compound, system, functional, remark, "Ea,app (from the gas-phase reactant) [eV]"
the reaction HCHO* → CH2* + O* on Ru(0001) precovered with 1.3 cod per nm², "1.59 nm² cell, cod: 1,5-cyclooctadiene", optB88-vdW//rev-vdW-DF2, the same calculation in rev-vdW-DF2 missed its lab check on clean surfaces' barriers; any barrier to entering the layer is left out, -0.50
reaction MoH2Cp2* → MoH2(Cp)* + (Cp)* on Mo(110) precovered with 10.3 CO per nm², supercell area of 1.75 nm², optB88-vdW//rev-vdW-DF2, the same calculation in rev-vdW-DF2 missed its lab check on clean surfaces' barriers; the saddle has no imaginary mode on a rigid slab; any barrier to entering the layer is left out, -1.25
the reaction Ir(C2H4)2(acac)* → Ir(C2H4)2* + acac* on Ir(211) precovered with 2.2 Si per nm², "1.82 nm² cell, acac: acetylacetonate", r2SCAN+rVV10//rev-vdW-DF2, the same calculation in rev-vdW-DF2 missed its lab check on clean surfaces' barriers, -3.71
dissociation of adsorbed H₂ into 2 adsorbed H on Al-terminated Al₃Ti(110) precovered with Cl at 11.4 atoms/nm², supercell area of 1.4 nm², rev-vdW-DF2, "this method missed its lab check on clean surfaces' barriers; the layer has a lower arrangement that the search missed; the barrier may be far too high, as the path may not begin at the reactant's lowest pose; the surface itself rearranges; may include a further rebuilding of the surface; a lower path may have been missed; DFT didn't follow the whole path", 0.69
reaction Rh(cod)(Cp)* → Rh(Cp)* + cod* on Rh(211) precovered with 1.1 (Cp) per nm², "1.78 nm² cell, cod: 1,5-cyclooctadiene", rev-vdW-DF2, this method missed its lab check on clean surfaces' barriers; DFT didn't follow the whole path, -2.04